Computed values

According to rev-vdW-DF2//r²SCAN+rVV10, a neutral Sn atom on Ge's site in Ge(111) surface covered with adsorbed hydrogen (1.25 nm² surface cell) (remark: r2SCAN+rVV10 missed its lab check) has a segregation energy from the eighth atomic layer to the top atomic layer (negative if favourable) of 0.07 eV, a segregation energy from the eighth atomic layer to the second atomic layer (negative if favourable) of -0.02 eV, a segregation energy from the eighth atomic layer to the third atomic layer (negative if favourable) of -0.04 eV and a segregation energy from the eighth atomic layer to the fourth atomic layer (negative if favourable) of -0.01 eV.
According to ωB97M-V//ωB97X-D3(BJ), the gas-phase silylation Ir(acac)(CO)2 + SiH2Cl2 → Ir(SiHCl2)(CO)2 + Hacac (Hacac: acetylacetone (enol), acac: acetylacetonate) has an Eckart κ(T) for the highest transition state at T = 100 °C of 1, an Eckart κ(T) for the highest transition state at T = 200 °C of 1, an Eckart κ(T) for the highest transition state at T = 300 °C of 1 and an Eckart κ(T) for the highest transition state at T = 400 °C of 1.